Computed values

ωB97M-V//ωB97X-D3(BJ) run on gaseous VO(OMe)2, name: dimethoxooxovanadium finished: V 3d contribution to the hole orbital after ionisation without geometry relaxation = 73 %, V 4s contribution to the hole orbital after ionisation without geometry relaxation = 13 %, O 2p contribution to the hole orbital after ionisation without geometry relaxation = 11 %, RMS radius of the vertically ionized orbital = 1.2 angstrom
ωB97M-V//ωB97X-D3(BJ) run on gaseous V(OH)2, name: dihydroxovanadium finished: V 3d contribution to the hole orbital after ionisation without geometry relaxation = 56 %, V 4s contribution to the hole orbital after ionisation without geometry relaxation = 39 %, RMS radius of the vertically ionized orbital = 1.4 angstrom
ωB97M-V//ωB97X-D3(BJ) run on gaseous VMe4, name: tetramethylvanadium finished: V 3d contribution to the hole orbital after ionisation without geometry relaxation = 92 %, H 1s contribution to the hole orbital after ionisation without geometry relaxation = 6 %, RMS radius of the vertically ionized orbital = 1.1 angstrom
ωB97M-V//ωB97X-D3(BJ) run on gaseous V(SiH3)Cl3, name: trichloro(silyl)vanadium finished: V 3d contribution to the hole orbital after ionisation without geometry relaxation = 80 %, Cl 3p contribution to the hole orbital after ionisation without geometry relaxation = 16 %, RMS radius of the vertically ionized orbital = 1.2 angstrom
ωB97M-V//ωB97X-D3(BJ) run on gaseous VBr3, name: vanadium tribromide finished: V 3d contribution to the hole orbital after ionisation without geometry relaxation = 70 %, Br 4p contribution to the hole orbital after ionisation without geometry relaxation = 27 %, RMS radius of the vertically ionized orbital = 1.5 angstrom
ωB97M-V//ωB97X-D3(BJ) run on gaseous V(NEtMe)4, name: tetrakis(ethylmethylamido)vanadium finished: V 3d contribution to the hole orbital after ionisation without geometry relaxation = 92 %, C 2p contribution to the hole orbital after ionisation without geometry relaxation = 4 %, RMS radius of the vertically ionized orbital = 1.1 angstrom